DFT results

PBEsol gives FePt4Zn in P4/mmm (-1.5% biaxial strain in the (001) plane) a net spin moment of 0.6 μ_B/atom.